CaHfO3 [R-3] was studied in HSE06 hybrid DFT, where its net magnetization equals 0.00 μ_B/atom.

Within r2SCAN meta-GGA, tetragonal RbCuF4 [P4/nmm] is found to have a density ρ of 4.31 g/cm³, an energy relative to competing phases of -19 meV atom⁻¹ and an E_coh of 3.56 eV per atom.

trigonal ScMgB [P-3m1] was studied in r2SCAN meta-GGA, where its bulk elastic modulus equals 78 GPa.

orthorhombic CrAsO3 [Pnma] was studied in r²SCAN+rVV10, where its ΔE_f equals -1.77 eV per atom.